T-phase (P42/nmc) HfO2 (112) film with 8 layers of metal ions and vacuum on both sides, 1 adsorbed H2O per face per 36 Å² surface unit cell, indices based on a 3.6 × 3.6 × 5.2 Å unit cell
functional: r²SCAN+rVV10
remark: not checked against measurements; it may have no barrier to the lower form; sensitive to the arrangement of H; only metastable
absolute vacuum-level difference between the two surfaces: 0.19 eV
IP − IP_bare (each from the bulk valence band edge and averaged over both faces): 1.67 eV

free-standing ZrO2 slab (parent phase: monoclinic P21/c, orientation: (-111), cation layers: 6), with 2 adsorbed H2O per face in a 44 Å² surface unit cell
functional: r²SCAN on r²SCAN+rVV10 geometries
remark: not checked against measurements; sensitive to the arrangement of H
absolute vacuum-level difference between the two surfaces: 0.00 eV